Calculated properties

When MgCd2ZnO4 in P3m1 is calculated with PBEsol (remark: doubtful: it includes the strain energy of another functional's geometry), the formation enthalpy is -1.56 eV/atom.

We ran r2SCAN+rVV10 on Ca4AlBi in P4mm (remark: doubtful: it includes the strain energy of another functional's geometry) and found that its formation enthalpy is -0.47 eV/atom.

When trigonal ordered Sn0.125Ge0.75Si0.125 in P3m1 is calculated with LDA, the formation enthalpy is 0.05 eV/atom.

We ran LDA on rhombohedral ordered In0.5Ga2.5P2 in R3m and found that its formation enthalpy is -0.27 eV/atom.

We ran r²SCAN on orthorhombic O4TaV in Cmmm (remark: doubtful: it includes the strain energy of another functional's geometry) and found that its formation enthalpy is -2.92 eV/atom.

When rhombohedral AuCsF2 in R-3m is calculated with PBE, the formation enthalpy is -1.34 eV/atom.

We ran PBEsol on orthorhombic GaO6Pb2V in Pmm2 and found that its formation enthalpy is -1.83 eV/atom.

When monoclinic CuF8Mn3 in P2/m is calculated with AM05, the formation enthalpy is -2.18 eV/atom.

We ran PBEsol on monoclinic CoGe2Pd3Si2 in Pm and found that its formation enthalpy is -0.53 eV/atom.

When hexagonal AlBi3Sc2 in P-6m2 is calculated with r²SCAN (remark: doubtful: it includes the strain energy of another functional's geometry), the formation enthalpy is -0.38 eV/atom.

When tetragonal GePt6Sb in I4mm is calculated with r²SCAN (remark: doubtful: it includes the strain energy of another functional's geometry), the formation enthalpy is -0.17 eV/atom.

We ran r²SCAN on NbNCl in Pmn21 and found that its formation enthalpy is -1.20 eV/atom.

We ran PBE on L12 HfRh3 and found that its formation enthalpy is -0.73 eV/atom.

We ran MACE-MPA-0 (machine-learned potential) on PbZnS2 in R-3m and found that its formation enthalpy is -0.46 eV/atom.

When TaCo4Al in P-3m1 (spins ferromagnetic) is calculated with PBE, the formation enthalpy is -0.23 eV/atom.

We ran WC on rhombohedral Al3LuO6 in R3 (remark: doubtful: it includes the strain energy of another functional's geometry) and found that its formation enthalpy is -3.14 eV/atom.